{"compound": "a-InGaZnO₄ obtained at a quenching rate of 3 K ps⁻¹", "system": "O atom (bonded to 3 In and 1 Ga; 3.34 Å from the defect) at interstitial H (charge +1; as a hydroxyl; nearest metals Zn at 2.4 Å, Zn at 2.5 Å, In at 2.6 Å, In at 2.8 Å and Ga at 3.3 Å)", "method": "LAK on r²SCAN geometries", "remark": "such values missed their lab check; a learned potential made the glass", "¹⁷O quadrupolar coupling constant C_Q [MHz]": 2.75}
{"compound": "the gas-phase reaction VEtCl3 → VCl3 + Et", "method": "ωB97M(2)//PBE0-D3(BJ)", "enthalpy of bond dissociation at 298 K [kJ/mol]": 185.1}
{"compound": "a 2-atom Ni cluster on bare monoclinic HfO2(-111)", "system": "lowest form found, unreacted with the surface", "method": "r²SCAN+rVV10", "remark": "this method missed its lab check", "energy per atom relative to the bulk metal [eV]": 1.94, "E_b = (E_slab + n E_atom − E_cluster/slab)/n [eV]": 2.91}
{"compound": "the aqueous cleavage of the Si-O bond of Si(OSiH3)(OH)2-OSiH3 (a cluster model of SiO2) by water (helped by H3PO4)", "system": "3 further explicit waters, etchant at 1 mol/L, associative path", "method": "LC-ωPBE-D3(BJ)/SMD//B3LYP-D4", "remark": "this method missed its lab check", "ΔG(separated reactants → reactant complex) at 25 °C [kJ/mol]": 21.7, "G(TS1) − G(separated reactants) for Si–O bond formation with H transfer at 25 °C [kJ/mol]": 65.5, "Gibbs free energy of the first intermediate (adduct) relative to the separated reactants at 25 °C [kJ/mol]": 55.9, "relative free energy at 25 °C of the adduct formed as the second intermediate, with the sum of the isolated reactants set to zero [kJ/mol]": 83.3, "G_rel of the product complex (25 °C, reference: infinitely separated reactants) [kJ/mol]": 32.0}
{"compound": "alpha-Al2O3", "space_group": "R-3c", "system": "interstitial W, with the pure elements as reservoirs", "method": "rev-vdW-DF2 with HSE06 band edges", "remark": "a lower state may be missing; an unsure finite-size correction; the guest may have taken a host atom's site; not checked against measurements", "defect formation energy at mid-gap [eV]": 10.42, "energetically most favorable charge state, Fermi level halfway between VBM and CBM [e]": 3}
{"compound": "gas-phase reaction YCl2(OMe) → YCl2 + OMe", "method": "PBE0-D3(BJ)", "remark": "not checked against measurements", "enthalpy of bond dissociation at 298 K [kJ/mol]": 468.3, "entropy of reaction at 298 K and 1 bar [J/(mol K)]": 138}
{"compound": "H-covered 4H-SiC(112̄0)", "system": "reaction SiHCl(g) + H* → SiH2Cl* (insertion in a surface bond) at a surface Si atom, surface supercell of 1.07 nm²", "method": "HSE06-D3(BJ)//r²SCAN+rVV10", "remark": "not checked against measurements", "E_a (relative to the adsorbed state) [eV]": 0.34, "TS energy vs. separated reactants [eV]": -0.63, "energy barrier of the reverse step [eV]": 1.66}
{"compound": "the reaction AlH(CH3)2F* + TiF3* → Ti(CH3)F3* + AlH(CH3)F* on Al-terminated Al3Ti(110)", "method": "RPBE//rev-vdW-DF2", "remark": "this method puts whole depositions too far uphill", "reaction energy for separately adsorbed reactants and products [eV]": -0.36}
{"compound": "SiMe3(OMe) adsorbed on TiN(111), with a full layer of O in the places of the next N, and H on one O in three", "system": "coverage 1.08 per nm², intact", "method": "r²SCAN+rVV10", "remark": "an idealized termination", "substrate deformation energy E_def,sub [eV]": 0.05, "deformation energy of the adsorbate [eV]": 0.05, "interaction energy of the deformed adsorbate and surface [eV]": -0.99, "nonlocal dispersion component of E_ads [eV]": -0.42}
{"compound": "(101) surface of α-cristobalite SiO₂ with 4.9 Q³ silanols/nm²", "system": "band of the O-H stretch of hydrogen-bonded OH bonded to Si (the highest in wavenumber of 3 such; one mode per cell) at the reacting site after the step O-H* + Si(nPr)(OMe)3 → O-Si(nPr)(OMe)2* + MeOH, simulation cell of 1.6 nm²", "method": "GGA-PBEsol", "remark": "the product may have lower forms", "bond length averaged over the stretching bonds [Å]": 0.991}
{"compound": "ferroelectric orthorhombic zirconia", "system": "point defect Tiᵢ", "method": "G0W0@r²SCAN + r²SCAN relaxation energies", "remark": "a lower state may be missing; less sure for a partly filled d or f shell; the host's gap may be too narrow; not converged with the cell's size; not checked against measurements", "ε(3+/4+) − E_v [eV]": 2.79}
{"compound": "the reaction Rh(acac)3* → Rh(CH3C(O)CC(CH3)O)(acac)2* + H* on Al/Rh-terminated RhAl(110)", "system": "acac: acetylacetonate", "method": "harmonic transition-state theory on RPBE//rev-vdW-DF2", "remark": "the reactant is unbound in this method, so this means little", "200 °C forward rate constant, log10(k/s⁻¹)": 4.7, "300 °C forward rate constant, log10(k/s⁻¹)": 6.2, "400 °C forward rate constant, log10(k/s⁻¹)": 7.3}
{"compound": "B at the coincidence interface of Mo(110) with Ta-terminated WC-type TaN(0001)", "system": "one solute atom per 1.05 nm², matched at 15:14 surface cells, rotated by 0.4°, TaN strained by 1.4% and -0.7%", "method": "GGA-PBEsol", "remark": "not checked against measurements; an idealized interface, with no sites tried inside the TaN", "segregation energy at the most stable site, relative to an interstitial site in bulk Mo (negative = favorable segregation) [eV]": -1.89}
{"compound": "gaseous Ta(SH)", "system": "name: (sulfanyl)tantalum", "method": "ωB97M-V without VV10//ωB97X-D3(BJ)", "remark": "not checked against measurements; a ground state's spin is unsure", "isotropic static electronic polarizability [Å^3]": 14.5}
{"compound": "amorphous In-Ga-Zn-O (In:Ga:Zn = 4:1:1)", "system": "In atom (neighbours O at 2.03, 2.19, 2.24, 2.31 and 2.39 Å; nearest metal Ga at 3.26 Å; 1.79 Å from the defect) at an O vacancy holding one H (charge 0; as H on metal; the missing O was bonded to 3 In and 1 Ga; nearest metals In at 1.8 Å, In at 1.9 Å, In at 2.5 Å, In at 3.3 Å and In at 3.4 Å)", "method": "LAK on r²SCAN geometries", "remark": "a learned potential made the glass; it may ionize in a larger cell; this form is never the stable one in HSE06", "s-projected atomic spin population (PAW sphere) [electrons]": 0.056, "p-electron spin moment of the atom within its PAW sphere [electrons]": 0.045, "n_d↑ − n_d↓ in the atom's PAW sphere [electrons]": 0.006}
{"compound": "free pair of neutral beryllium and sodium atoms", "system": "state: lowest found, energy reference: free atoms", "method": "scalar-relativistic ωB97M-V", "remark": "not checked against measurements", "pair interaction energy at an interatomic distance of 0.6 Å [eV]": 91.76, "pair interaction energy at an interatomic distance of 0.7 Å [eV]": 54.86, "pair interaction energy at an interatomic distance of 0.8 Å [eV]": 34.29, "pair interaction energy at an interatomic distance of 0.9 Å [eV]": 22.64, "pair interaction energy at an interatomic distance of 1 Å [eV]": 15.82, "pair interaction energy at an interatomic distance of 1.1 Å [eV]": 11.65}
{"compound": "H occupying an interstitial site at the CsCl-type NiAl Σ5 (210)/[001] symmetric tilt grain boundary", "system": "5.45 solutes per nm² of boundary", "method": "r²SCAN", "nearest-neighbour H–Ni spacing (minimum) [Å]": 1.60, "Bader partial charge on the H solute [e]": -0.30, "solute-induced expansion normal to the boundary (relative to the clean boundary) [Å]": 0.10}
{"compound": "amorphous In-Ga-Zn oxide (In:Ga:Zn = 2:3:1)", "system": "O atom (bonded to 1 In and 2 Ga; 3.75 Å from the defect) at interstitial H (charge -1; as H on metal; nearest metals Zn at 1.6 Å, Ga at 1.9 Å, Zn at 2.3 Å, Ga at 2.8 Å and Ga at 3.0 Å)", "method": "HSE06 on r²SCAN geometries", "remark": "such values missed their lab check; a learned potential made the glass; usually not the lowest form at this charge", "¹⁷O quadrupolar coupling constant C_Q [MHz]": 6.39}
{"compound": "O-covered Ir(111) (0.25 ML, fcc sites, 2×2)", "system": "Si atom (in C6H19N3Si; bonded to 3 N, and to O of the surface) of reacted SiH(NMe2)3 (rearranged), θ = 0.98 nm⁻²", "method": "r²SCAN on r²SCAN+rVV10 geometries", "remark": "other products may be lower; the hole is probably overscreened in this small cell", "atoms-in-molecules (AIM) charge on Si with the core vacancy present and its charge counted [e]": 2.99, "ΔN_Bader of the adsorbate (core-hole state minus ground state, overestimates charge transfer)": 0.60}
{"compound": "C_i near the SiO₂/4H-SiC interface on the polar c-plane faces", "system": "4.2 Å into the 4H-SiC from interface 1, the Si face, (0001), of 4H-SiC against SiO₂, bonded to 1 C + 2 Si at charge +2, bonded to 1 C + 3 Si at charge -2", "method": "HSE", "remark": "one site in one model; shallow levels aren't counted; a lower state of another sort isn't counted; its depth differs with its charge", "lowest-formation-energy charge state with the Fermi level at the valence band edge of 4H-SiC [e]": 2, "stable charge state for E_F at the 4H-SiC conduction band minimum [e]": -1}
{"compound": "gas-phase dissociative electron attachment e⁻ + TeMe → Te + CH3⁻", "method": "PBE0-D3(BJ)//ωB97X-D3(BJ)", "remark": "not checked against measurements", "reaction threshold energy from thermochemistry at 0 K [eV]": 2.37}
{"compound": "one Hf atom on free-standing monolayer 1T-PtSe2 with one Se vacancy in the upper face", "system": "where it lands from above", "method": "r²SCAN+rVV10", "Bader charge of Hf [e]": 1.79, "Hirshfeld-partitioned spin magnetization on Hf [μ_B]": 0.00, "total spin moment of the cell [μ_B]": 0, "minimum Hf–Pt separation [Å]": 2.50}
{"compound": "the gas-phase dissociation Hf(NMe2)(OH) → Hf(NMe2) + OH", "method": "PBE0-D3(BJ)//ωB97X-D3(BJ)", "remark": "not checked against measurements", "bond dissociation energy at 0 K [eV]": 5.48}
{"compound": "hexagonal Cs-K compound CsK₂", "space_group": "P6₃/mmc", "system": "geometry optimized at the r²SCAN level", "method": "HSE", "ρλ along the a axis at constant λ [×10⁻¹⁶ Ω m²]": 38.8, "ρ₀λ product along c (constant mean free path approximation) [×10⁻¹⁶ Ω m²]": 34.8, "constant-mean-free-path ρλ (harmonic mean over the three principal axes) [×10⁻¹⁶ Ω m²]": 37.4}